At the r2SCAN level, shandite-type In2Ni3Se2 (under 16 GPa) shows a ΔV/V of -12.72 %.